Computed values

## SrV3O7 in Pmmn, vanadium-site indium (In_V) (10-fold site), substitution level 1/12
r2SCAN meta-GGA results
lattice constant a: 5.326 Å
lattice constant b: 10.58 Å
lattice constant c: 5.113 Å
mean distance from the doped site to its nearest neighbour: 1.977 Å
change in volume per atom: -3.637 %

## Pt2AuAg8 in C2/m
HSE06 hybrid DFT results
density of states within about 0.4 eV of the Fermi level: 0.256 states/eV per atom

## V6Cu3Ag in Amm2
r2SCAN meta-GGA results
density: 7.625 g/cm³
mean distance to the nearest neighbour: 2.546 Å
lattice constant a: 4.302 Å
lattice constant b: 4.301 Å
lattice constant c: 14.22 Å
mean distance from Cu to its 14 nearest neighbours: 2.756 Å

## MgMn4O8 in C2, S substituting for O (site 4 of 4), 1 in 16
HSE06 hybrid DFT results
calculated widest gap near the Fermi level: 1.808 eV
calculated gap between filled and empty levels: 1.808 eV
net spin moment of the cell: 0.000 μB
largest spin moment on one atom: 3.433 μB

## RbTlI2 (10-10) in R-3m, 8.7 Å thick
HSE06 hybrid DFT results
calculated smallest direct gap: 3.316 eV

## Hf5Rh4Zn (101) in P4/mmm, 12.9 Å thick
r2SCAN meta-GGA results
density of states within about 0.2 eV of the Fermi level: 0.695 states/eV per atom

## Nb4ZnSnC2 in P-6m2, neutral zinc antisite on the tin site (Zn_Sn), 32 atoms per supercell, pure elements as reference
r2SCAN+D3(BJ)-ATM results
remark: doubtful
defect formation energy: -0.32 eV

## Ge5S2Se2Te in R3m
HSE12+SOC results
mean electron mass: 0.23 electron masses

## TiCoSi in P4/nmm
r2SCAN meta-GGA results
lattice constant a: 3.602 Å
lattice constant c: 6.071 Å

## TiTa8 in I4/mmm, (100) surface, 4.9 Å film
GGA-PBEsol results
work function: 3.80 eV

## CoCuAl in P21/m, (100) surface, 7.7 Å film
r2SCAN meta-GGA results
net moment: 0.57 μB per atom

## ZrTaW2C4 in P2_1/m
r2SCAN+D3(BJ)+SOC results
calculated band gap: 0.00 eV